Computed values

Zn3OH2(OH)2 (Imm2) was studied in r2SCAN, where its volume equals 10.5 Å³ per atom.